{"formula": "gaseous Nb(SH)3⁻", "case": "doublet, rearranged, anion of: tris(sulfanyl)niobium", "xc": "ωB97X-D3(BJ)", "d_min(Nb–S) [Å]": 2.170}
{"formula": "gaseous Nb(SH)4⁺", "case": "singlet, cation of: tetrakis(sulfanyl)niobium", "xc": "ωB97X-D3(BJ)", "shortest center-to-ligand Nb-S distance [Å]": 2.267, "longest Nb(center)–S(ligand) distance [Å]": 2.295, "smallest S–Nb–S bond angle [deg]": 106, "largest S–Nb–S bond angle [deg]": 116}